First-principles data

GGA-PBE predicts that Zr3C2 (space group No. 160) (remark: doubtful) has a density of states within about 0.2 eV of the Fermi level of 0.415 states/eV per atom. GGA-PBEsol predicts that Cs2AuBiBr6 (space group No. 123) (at 4 GPa) (remark: doubtful) has a density of states within about 0.2 eV of the Fermi level of 0.151 states/eV per atom. GGA-PBE predicts that InGaAsSb (space group R3m) (-3% biaxial strain in the (0001) plane) has a density of states within about 0.2 eV of the Fermi level of 0.147 states/eV per atom, an energy relative to the unstrained cell of 15.83 meV/atom and a mean in-plane stress, positive in tension of -2.838 GPa. Experiment gives MnAl (τ, P4/mmm) an ordered moment of 1.94 μB (for Mn). optB86b-vdW gives MnAl (space group Pm-3m) a density of states within about 0.2 eV of the Fermi level of 1.030 states/eV per atom, a mean Fermi velocity of 2.661 10⁵ m/s, a spin polarisation near the Fermi level of -82.46 % and a largest spin moment on one atom of 1.840 μB. rev-vdW-DF2 predicts that MoReTe4 (space group No. 187) (at 8 GPa) has a density of states within about 0.2 eV of the Fermi level of 0.580 states/eV per atom. r2SCAN+SOC predicts that AgIn (space group P-3m1) (remark: doubtful: the k-mesh, or the interpolation on it, may be too coarse) has a density of states within about 0.2 eV of the Fermi level of 0.378 states/eV per atom and a mean Fermi velocity of 9.070 10⁵ m/s. In experiments on Ge (Fd-3m), the shear modulus is 54.8 GPa, the Young's modulus is 131.6 GPa (isotropic aggregate from single-crystal elastic data) and the microindentation hardness is 7.644 GPa. In experiments on Ge (diamond, Fd-3m), the Poisson's ratio is 0.26 (300 K). GFN1-xTB (tight binding) predicts that R8 Ge has a density of states within about 0.2 eV of the Fermi level of 0.089 states/eV per atom, a shear modulus (Hill average) of 34.15 GPa, a Young's modulus (Hill average) of 86.08 GPa, an energy relative to the lonsdaleite structure of 147.1 meV/atom, a Poisson's ratio (Hill average) of 0.260 and a Vickers hardness (empirical estimate) of 5.157 GPa. r²SCAN predicts that Sr2Pd2In (space group C2/c) (+4.5% biaxial strain in the (100) plane, other dimensions held) has a density of states within about 0.2 eV of the Fermi level of 0.433 states/eV per atom, an energy relative to the unstrained cell of 35.41 meV/atom and a mean in-plane stress, positive in tension of 4.442 GPa. GGA-PBE predicts that Y3ScAu4 (space group Im-3m) has a density of states within about 0.2 eV of the Fermi level of 0.642 states/eV per atom, a shear modulus (Hill average) of 28.55 GPa, a Young's modulus (Hill average) of 77.39 GPa, an elastic constant C11 of 116.2 GPa, an elastic constant C12 of 75.66 GPa and an elastic constant C44 of 35.95 GPa. LDA predicts that PdZr3Ni2Si3 (space group No. 156) has a density of states within about 0.2 eV of the Fermi level of 0.570 states/eV per atom. GGA-PBE gives HfZr2TiSi4 (space group No. 6) (+0.8% biaxial strain in the (100) plane) a density of states within about 0.2 eV of the Fermi level of 0.265 states/eV per atom. GGA-PBEsol predicts that CoCu3Al5 (space group No. 10) (at 2 GPa) has a density of states within about 0.2 eV of the Fermi level of 0.437 states/eV per atom and a spin polarisation near the Fermi level of -10.66 %. LDA (VWN) predicts that Ti4CN3 (space group Cmmm) (+2% biaxial strain in the (001) plane) has a density of states within about 0.2 eV of the Fermi level of 0.373 states/eV per atom. rev-vdW-DF2 predicts that moncheite (PtTe2) has a density of states within about 0.2 eV of the Fermi level of 0.419 states/eV per atom and a mean Fermi velocity of 5.254 10⁵ m/s. GGA-PBEsol predicts that a sheet of Ta2W2S4Te3Se has a density of states within about 0.2 eV of the Fermi level of 0.633 states/eV per atom. r²SCAN gives TiCoIrAl (space group No. 47) a density of states within about 0.2 eV of the Fermi level of 0.439 states/eV per atom and a mean Fermi velocity of 4.267 10⁵ m/s.